First-principles data

V_S–N complex near the a-Al₂O₃/1L-MoS₂ interface, interface 1, 1.5 Å deep in the monolayer MoS₂ by HSE06+D3(BJ) (remark: one site in one model; not checked against measurements) -> binding energy E_b referenced to an isolated N atom, positive for a bound state, with the defect charge unchanged at +1 6.03 eV, binding energy E_b referenced to an isolated N atom, positive for a bound state, with the defect charge unchanged at 0 5.92 eV, E_b relative to an isolated N atom (positive if bound), E_F at the valence-band maximum of monolayer MoS₂ 6.03 eV, atomic N binding energy (positive if bound), E_F at mid-gap of single-layer MoS₂ 6.11 eV, N binding energy vs. the free atom, positive when bound, E_F at the 1L-MoS₂ CBM 6.38 eV
an O vacancy with added N near the interface of amorphous HfO2 on amorphous InGaZn4O7, 1.0 Å into the amorphous HfO2 from interface 1 by HSE06 (remark: one site in one model; the defect moves or rebonds away from this site; a lower structure may be missing; includes a wider rearrangement of the stack; not checked against measurements) -> dissociation energy for release of a free N atom, E_F = E_VBM of a-InGaZn₄O₇ 6.66 eV, binding energy of N relative to a free N atom (positive if bound), Fermi level at midgap of amorphous InGaZn₄O₇ 2.95 eV
oxygen-vacancy–nitrogen complex near the interface of an amorphous HfO₂ film on amorphous SiO₂, depth in a-HfO₂ = 5.5 Å, relative to interface 1 by HSE06 (remark: one site in one model; a lower structure may be missing; includes a wider rearrangement of the stack; not checked against measurements) -> binding energy E_b referenced to an isolated N atom, positive for a bound state, with the defect charge unchanged at +2 2.07 eV
oxygen-vacancy–nitrogen complex near the interface of an amorphous La₂O₃ film on amorphous HfO₂, depth in a-HfO₂ = 0.5 Å, relative to interface 1 by r2SCAN (remark: one site in one model; includes a wider rearrangement of the stack; not checked against measurements) -> binding energy E_b referenced to an isolated N atom, positive for a bound state, with the defect charge unchanged at +1 4.43 eV